Simulation summary

compound & space group & method & volume [Å3/atom] \\
\hline
Sn$_3$S$_2$SeTe$_3$ & R3 & rev-vdW-DF2 & 27.8 \\